Calculations on NbCuGaAl (space group Pmmm) with r2SCAN meta-GGA yield an average net Bader charge per Nb atom of 0.38 e, an average net Bader charge per Cu atom of -0.66 e, an average net Bader charge per Ga atom of -0.56 e and an average net Bader charge per Al atom of 0.84 e.

Calculations on GdRh4B4 (space group P42/nmc) with r2SCAN meta-GGA yield a mean Bader atomic volume of gadolinium of 14.9 Å3, a mean Bader atomic volume of rhodium of 14.8 Å3 and a mean Bader atomic volume of boron of 7.8 Å3.